DFT results

We ran HSE03 on RbAlPH (P6<sub>3</sub>mc) and found that its mean electron mass is 0.42 m_e.